First-principles data

a-InGaZnO4 containing one V_O, model 5 (168 atoms/cell) by HSE06 hybrid DFT (remark: a learned potential made the glass; not checked against measurements; the RPA puts such levels lower in energy; corrected for the glass's own relaxation) => CTL (+2/0) depth from the CBM, most stable site at each charge -0.17 eV